Computed values

According to DFT-r2SCAN, SrRu2O6 (P-31m) (+1.6% biaxial strain in the (10-10) plane, other dimensions held) has a lowest zone-centre optic mode frequency (negative when imaginary) of 105.3 cm^-1.

According to DFT-r2SCAN, monoclinic BeHgS₂Se₂Zn₂ (P2, #3) (under +4.5% shear between [001] and [010]) has a lowest zone-centre optic mode frequency (negative when imaginary) of 47.72 cm^-1.